First-principles data

PBEsol predicts that MgCuAs [P63/mmc, hexagonal] has a heat of formation of -0.30 eV/atom. r²SCAN predicts that PbMgCd2Zn2Se6 [Cm, monoclinic] has a Γ-point frequency of the computational cell's topmost phonon branch of 297.4 1/cm.